single H_Co defect in the first atomic layer of CoSi2(110) (Co/Si termination), side-of-vacancy site for H, vacancy formation energy included by rev-vdW-DF2 -> vertical position of H above the clean surface's outermost atoms 1.29 Å, off-center displacement of H 2.34 Å, closest hydrogen–silicon contact distance 1.51 Å, net charge on hydrogen (Bader partitioning) -0.58 e, Δr_max (host atoms) 0.24 Å
H_W in W(100) (site depth 4.6 Å), side-of-vacancy site for H, vacancy formation energy included by rev-vdW-DF2 -> vertical position of H above the clean surface's outermost atoms -4.63 Å, off-center displacement of H 1.28 Å, closest hydrogen–tungsten contact distance 1.90 Å, net charge on hydrogen (Bader partitioning) -0.35 e, Δr_max (host atoms) 0.06 Å
subsurface interstitial H beneath the ferromagnetic Ni(100) surface, areal hydrogen concentration 1.8 nm⁻², lowest-energy configuration with the atom 2.15–4.3 Å below the surface by rev-vdW-DF2 -> vertical position of H above the clean surface's outermost atoms -3.44 Å, closest hydrogen–nickel contact distance 1.78 Å, net charge on hydrogen (Bader partitioning) -0.17 e, change in slab magnetic moment Δμ -0.5 μB
subsurface interstitial H beneath the ferromagnetic Co(0001) surface, adsorbate density 10.5 H nm⁻² (5/cell), lowest-energy subsurface position of the weakest-bound atom for depths down to 2.15 Å, remaining adsorbates on the surface by rev-vdW-DF2 -> vertical position of H above the clean surface's outermost atoms -0.85 Å, closest hydrogen–cobalt contact distance 1.70 Å, distance from H to its nearest H neighbor in the adlayer 3.09 Å, net charge on hydrogen (Bader partitioning) -0.25 e, change in slab magnetic moment Δμ -1.3 μB
TiSi(210) slab with one H atom substituted at the Ti site 5.1 Å below its Si/Ti-terminated surface, axes b < c < a, H sits at the side of the vacancy, whose formation is included by rev-vdW-DF2 -> vertical position of H above the clean surface's outermost atoms -4.13 Å, off-center displacement of H 2.03 Å, closest hydrogen–titanium contact distance 1.94 Å, net charge on hydrogen (Bader partitioning) -0.45 e, Δr_max (host atoms) 0.17 Å
subsurface hydrogen occupying an interstitial position in Cu(100), adsorbate density 15.4 H nm⁻² (9/cell), lowest-energy subsurface position of the weakest-bound atom for depths down to 2.15 Å, remaining adsorbates on the surface by rev-vdW-DF2 (remark: a host atom moved far off its site; metastable, as a structure with another adatom moved lies lower) -> vertical position of H above the clean surface's outermost atoms -1.75 Å, closest hydrogen–copper contact distance 1.82 Å, distance from H to its nearest H neighbor in the adlayer 3.51 Å, net charge on hydrogen (Bader partitioning) -0.20 e
interstitial H in the subsurface of Si-terminated PtSi(011), b < a < c, H adlayer at 10.1 nm⁻² (8/cell), most weakly held adatom, most stable subsurface site (≤ 2.37 Å), coadsorbed atoms left on the surface by rev-vdW-DF2 -> vertical position of H above the clean surface's outermost atoms -2.93 Å, closest hydrogen–silicon contact distance 1.63 Å, closest hydrogen–platinum contact distance 1.83 Å, distance from H to its nearest H neighbor in the adlayer 4.26 Å, net charge on hydrogen (Bader partitioning) -0.39 e
H in place of one Nb atom 2.2 Å below the Nb(110) surface, H sits at the side of the vacancy, whose formation is included by rev-vdW-DF2 (remark: metastable, as a structure with a displaced host atom lies over 1 eV lower) -> vertical position of H above the clean surface's outermost atoms -3.34 Å, off-center displacement of H 1.42 Å, closest hydrogen–niobium contact distance 1.95 Å, net charge on hydrogen (Bader partitioning) -0.53 e, Δr_max (host atoms) 0.31 Å